Simulation summary

TASK predicts that interstitial hydrogen near the interface between amorphous HfO$_2$ and the underlying amorphous In$_3$GaZn$_2$O$_8$ (6.2 Å into the amorphous HfO2 from interface 2, bonded to 1 O at charge +1, bonded to 3 Hf at charge -1) (remark: one site in one model; one charge is only metastable; the same calculation in HSE06 missed its lab check) has a +1/-1 trap level above the valence band edge of amorphous In$_3$GaZn$_2$O$_8$ of 3.13 eV.
TASK predicts that V_O–N complex near the a-Al$_2$O$_3$/a-In$_3$GaZn$_2$O$_8$ interface (6.7 Å into the amorphous In3GaZn2O8 from interface 2) (remark: one site in one model; a metastable level in HSE06; the glass itself may hold the carrier; includes a wider rearrangement of the stack; the same calculation in HSE06 missed its lab check) has a +3/+2 trap level above the valence band edge of amorphous In$_3$GaZn$_2$O$_8$ of 0.53 eV, a +2/+1 trap level above the valence band edge of amorphous In$_3$GaZn$_2$O$_8$ of 0.70 eV and a +1/0 trap level above the valence band edge of amorphous In$_3$GaZn$_2$O$_8$ of 1.37 eV.